Compound  Space group  Case  Functional  Phonon frequency below which 50% of the heat is carried [1/cm]  Phonon frequency below which 90% of the heat is carried [1/cm]
CdSbS2Br  C2/m  at 300 K  r2SCAN+rVV10  37  139
Hg2P3Cl  C2/c  T/K = 300  r2SCAN  39  186
VP2O7  C2/c  T/K = 300  r2SCAN+U  69  344
wurtzite BAs  -  T/K = 300  r2SCAN  185  245
ZrSnO3  R-3  at 600 K  r2SCAN+rVV10  40  107
CuMg14AlO16  P4/mmm  T/K = 600  r2SCAN  73  380
ZnIrSbO6  P42nm  T/K = 300  r2SCAN  77  160
Pd17Se15  Pm-3m  T/K = 300  r2SCAN  26  88
K2Zn2Be2Si3O11  Imma  T/K = 300  r2SCAN  54  278
W3MoTe6Se2  P-6m2  T/K = 600  r2SCAN+rVV10  54  94
Nd4O4Se3  Amm2  at 300 K  r2SCAN  54  175
Ho3ScO6  R-3  T/K = 600  r2SCAN  55  110
CsDyCdTe3  Cmcm  at 300 K  r2SCAN+rVV10  31  78
LuNiO3 perovskite  P21/c  T/K = 600  r2SCAN+U  63  261
Mg5NiO6  C2/m  T/K = 600  r2SCAN+U  110  376
SrO2  C2/c  T/K = 300  r2SCAN  76  183
Sr3HoRhO6  R-3c  at 600 K  r2SCAN  66  177
BaWO4-II  -  T/K = 300  r2SCAN  42  315
Mg3CdS4  P-43m  T/K = 600  r2SCAN  46  152
Ba6TeSe2S3  C2/m  T/K = 300  r2SCAN+rVV10  37  80
BaGeB2S6  P1  T/K = 300  r2SCAN  40  147
huntite-type YGa3(BO3)4  -  T/K = 300  r2SCAN  93  237
Lu4Zr3O12  P1  T/K = 300  r2SCAN  46  129
Cu2HgSiSe4  I-42m  T/K = 300  r2SCAN  22  75